DFT results

We ran HSE06 hybrid DFT on an antimony-for-cadmium substitution (site 1 of 4) in Zn2Cd4S5Se (P3m1, no. 156) (1 in 12) (remark: doubtful) and found that its total magnetic moment per cell is 1 μB.

When a cobalt-for-silver substitution in silver dichromate (C2/m, no. 12) (1 in 6) is calculated with DFT (PBEsol), the total magnetic moment per cell is 2 μB and the maximum site-projected spin moment is 1.762 μB.

We ran r2SCAN meta-GGA on a (10-10) slab of ScKSe2 (P-3m1, no. 164) (13.6 Å film) and found that its CBM depth below vacuum is 3.22 eV.

When W5V2 (C2/m, no. 12) is calculated with DFT (PBEsol), the softest optical mode frequency at q = 0 (negative if unstable) is 117.1 1/cm.

We ran DFT (PBEsol) on K5CsS6 (Amm2, no. 38) (remark: doubtful) and found that its directionally averaged hole effective mass (harmonic mean) is 2.776 m_0.

We ran HISS on a (010) slab of RhMg2Ca (Pnma, no. 62) (7.8 Å film) and found that its work function Φ is 3.15 eV.

When a (101) slab of AlAg4 (I4/m, no. 87) (10.2 Å film) is calculated with HSE06 hybrid DFT (remark: doubtful: it includes the strain energy of another functional's geometry), the surface energy γ is 1.02 J m-2.

When Sc4AsSbBi2 (P2/m) is calculated with r2SCAN meta-GGA, the lattice parameter a is 7.152 Å, the cell parameter along the b axis is 4.112 Å and the c is 7.192 Å.